Al16O23 (P1, #1)
functional: DFT-r2SCAN
shear modulus μ: 109 GPa
E-modulus: 276 GPa